Calculated properties

formula, space group, system, theory, peak figure of merit with holes at 900 K for the lattice scaled from 300 K
Cu2SiTe3, Cmc2_1, temperature: 300, "derived from AMSET without the carriers' screening of phonons (r2SCAN's bands fitted to HSE06's, with spin-orbit coupling), and from the phonons' Boltzmann equation (r2SCAN)", 1.17
Si2TeS, P21, temperature: 300, "derived from AMSET without the carriers' screening of phonons (r2SCAN's bands fitted to HSE06's, with spin-orbit coupling), and from the phonons' Boltzmann equation (r2SCAN+rVV10)", 0.63